Simulation summary

| Formula | Symmetry | Method | DOS(EF) [per eV per atom] |
|---|---|---|---|
| IrZnCuO4 | #74 | r2SCAN+U | 0.093 |
| In3Au2Y2 | #12 | r2SCAN | 0.41 |
| ZnPt5Ni4 | #123 | r2SCAN | 0.81 |
| Ca2Pd4GeSi3 | P-4m2 | r2SCAN | 0.43 |